DFT results

crystal  space group  case  theory  result
MnFeNi4GaSi  No. 99  2/2 superlattice  GGA-PBEsol  density of electronic states g(E) within roughly 0.4 eV on either side of the Fermi level 0.755 states/eV per atom; spin polarization P close to the Fermi level -37.87 %; largest atomic spin magnetic moment 3.201 Bohr magnetons
scandium antimonide  No. 194  -  rVV10  density of electronic states g(E) within roughly 0.4 eV on either side of the Fermi level 0.255 states/eV per atom
Mg-Cd-Co-Cu compound Mg2Cd2CoCu3  No. 99  1/1 superlattice  HSEsol  density of electronic states g(E) within roughly 0.4 eV on either side of the Fermi level 0.258 states/eV per atom; spin polarization P close to the Fermi level -6.95 %; largest atomic spin magnetic moment 1.903 Bohr magnetons
Ta-Ni-Rh compound Ta2NiRh  No. 10  4/4 superlattice  HSE  density of electronic states g(E) within roughly 0.4 eV on either side of the Fermi level 0.641 states/eV per atom
Ta-Nb-Pd compound TaNbPd  No. 125  2/2 superlattice  DFT-LDA  density of electronic states g(E) within roughly 0.4 eV on either side of the Fermi level 0.917 states/eV per atom
Ta-V compound Ta2V  No. 123  -  r2SCAN+D3(BJ)-ATM  density of electronic states g(E) within roughly 0.4 eV on either side of the Fermi level 1.430 states/eV per atom
Sc-Cu-Pt compound Sc3CuPt  No. 10  1/1 superlattice  WC  density of electronic states g(E) within roughly 0.4 eV on either side of the Fermi level 0.921 states/eV per atom
HfNb2N (hafnium niobium nitride)  No. 129  -  r²SCAN  density of electronic states g(E) within roughly 0.4 eV on either side of the Fermi level 0.794 states/eV per atom
Ba-Au-Ga compound BaAu3Ga  No. 107  -  GGA-PBEsol  density of electronic states g(E) within roughly 0.4 eV on either side of the Fermi level 0.430 states/eV per atom
Cd-Ag compound Cd4Ag  No. 87  -  MS-PBEl  density of electronic states g(E) within roughly 0.4 eV on either side of the Fermi level 0.327 states/eV per atom
Ni6SnSb  P-6m2  1 + 1 superlattice  r2SCAN-L  density of electronic states g(E) within roughly 0.4 eV on either side of the Fermi level 0.783 states/eV per atom
Pt-Sn-Pb compound Pt6SnPb  No. 225  1/1 superlattice  rMS-RPBEl  density of electronic states g(E) within roughly 0.4 eV on either side of the Fermi level 0.349 states/eV per atom